First-principles data

diamond cubic silicon in Fd-3m, tantalum interstitial by DD-RSH-CAM -> Ta–Si nearest-neighbour bond length for charge +2 2.50 Å, Ta–Si nearest-neighbour bond length for charge +1 2.43 Å, Ta–Si nearest-neighbour bond length for charge 0 2.43 Å, Ta–Si nearest-neighbour bond length for charge -1 2.43 Å
GeSi3 in P-4m2, interstitial Ta, an ordered alloy by r2SCAN -> Ta–Si nearest-neighbour bond length for charge 0 2.43 Å